Computed values

According to PBEsol on HSE06 geometries, a Co interstitial defect in gallium nitride (charge +1, spin 1, about C3v symmetry, nucleus: Ga with 4 N at 1.94 to 1.97 Å, 3.98 Å from the atom with the most spin, mean of 3 alike) has an e²qQ/h for ⁶⁹Ga of 8.08 MHz and a spin density integrated over the atom's Voronoi cell of 0.007 electrons.
According to DFT-HSE06, a Cr substitutional on Ga in monoclinic gallium oxide (charge 0, spin 3/2, on the Ga site with 6 O at a mean 2.00 Å, about Cs symmetry, nucleus: Ga with 6 O at 1.94 to 2.09 Å, 3.04 Å from the atom with the most spin, mean of 2 alike) has an e²qQ/h for ⁶⁹Ga of 11.1 MHz, an EFG asymmetry (V_xx − V_yy)/V_zz of 0.21, a spin density integrated over the atom's Voronoi cell of 0.004 electrons, an integrated s spin density inside the atomic PAW sphere of 0.004 electrons and a net p-electron spin within the atom's projector augmented-wave sphere of 0.001 electrons.
According to DD-PBE0 on HSE06 geometries, Si on Ga's site next to interstitial O in InGaZnO4 (P2/m) (Ga and Zn ordered in rows, charge 0, spin 1/2, about C1 symmetry, nucleus: Ga with 5 O at 1.83 to 2.16 Å, 3.46 Å from the atom with the most spin) (remark: this charge is never the stable one) has an e²qQ/h for ⁶⁹Ga of -28.1 MHz and a spin density integrated over the atom's Voronoi cell of -0.001 electrons.